DFT results

We ran r2SCAN+U+rVV10 shifted to the HSE06 gap on Br6 Cr1 Gd1 in C2 and found that its absorption threshold for vertical transitions at α = 1 μm⁻¹ is 3.31 eV, its calculated E_onset − E_g is 0.28 eV, its absorption threshold for vertical transitions at α = 10 μm⁻¹ is 3.47 eV, its α_dir(589 nm) is 0.00 per μm and its maximum theoretical PV efficiency for a 0.5-micrometer-thick absorber (direct absorption only) is 2.0 %.

We ran r2SCAN+rVV10 shifted to the HSE06 gap on C6H4N8O3 in C2/c and found that its absorption threshold for vertical transitions at α = 1 μm⁻¹ is 3.72 eV, its calculated E_onset − E_g is 0.15 eV, its absorption threshold for vertical transitions at α = 10 μm⁻¹ is 3.74 eV, its α_dir(589 nm) is 0.00 per μm and its maximum theoretical PV efficiency for a 0.5-micrometer-thick absorber (direct absorption only) is 0.5 %.

We ran r2SCAN shifted to the HSE06 gap on scheelite-type CsTcO4 in I41/a and found that its absorption threshold for vertical transitions at α = 1 μm⁻¹ is 5.11 eV, its calculated E_onset − E_g is 0.04 eV, its absorption threshold for vertical transitions at α = 10 μm⁻¹ is 5.16 eV, its α_dir(589 nm) is 0.00 per μm and its maximum theoretical PV efficiency for a 0.5-micrometer-thick absorber (direct absorption only) is 0.0 %.

We ran r2SCAN+U shifted to the HSE06 gap on Co-1212 (Sr₂YCu₂CoO₇) and found that its absorption threshold for vertical transitions at α = 1 μm⁻¹ is 2.98 eV, its calculated E_onset − E_g is 0.16 eV, its absorption threshold for vertical transitions at α = 10 μm⁻¹ is 3.38 eV, its α_dir(589 nm) is 0.00 per μm and its maximum theoretical PV efficiency for a 0.5-micrometer-thick absorber (direct absorption only) is 4.3 %.

We ran r2SCAN shifted to the HSE06 gap on CmVO₄ in I4₁/amd and found that its absorption threshold for vertical transitions at α = 1 μm⁻¹ is 4.34 eV, its calculated E_onset − E_g is 0.13 eV, its absorption threshold for vertical transitions at α = 10 μm⁻¹ is 4.88 eV, its α_dir(589 nm) is 0.00 per μm and its maximum theoretical PV efficiency for a 0.5-micrometer-thick absorber (direct absorption only) is 0.0 %.

When B4 Lu1 O12 Sc3 in P1̄ is calculated with r2SCAN shifted to the HSE06 gap, the absorption threshold for vertical transitions at α = 1 μm⁻¹ is 6.42 eV, the calculated E_onset − E_g is 0.12 eV, the absorption threshold for vertical transitions at α = 10 μm⁻¹ is 6.92 eV, the α_dir(589 nm) is 0.00 per μm and the maximum theoretical PV efficiency for a 0.5-micrometer-thick absorber (direct absorption only) is 0.0 %.

We ran r2SCAN+U+rVV10 shifted to the HSE06 gap on Cl2 Cs2 I2 Mn1 in C2/m and found that its absorption threshold for vertical transitions at α = 1 μm⁻¹ is 4.75 eV, its calculated E_onset − E_g is 0.27 eV, its absorption threshold for vertical transitions at α = 10 μm⁻¹ is 5.24 eV, its α_dir(589 nm) is 0.00 per μm and its maximum theoretical PV efficiency for a 0.5-micrometer-thick absorber (direct absorption only) is 0.0 %.

When O6 Ra3 Se1 in R3̄ is calculated with r2SCAN shifted to the HSE06 gap, the absorption threshold for vertical transitions at α = 1 μm⁻¹ is 5.10 eV, the calculated E_onset − E_g is 0.79 eV, the absorption threshold for vertical transitions at α = 10 μm⁻¹ is 5.58 eV, the α_dir(589 nm) is 0.00 per μm and the maximum theoretical PV efficiency for a 0.5-micrometer-thick absorber (direct absorption only) is 0.0 %.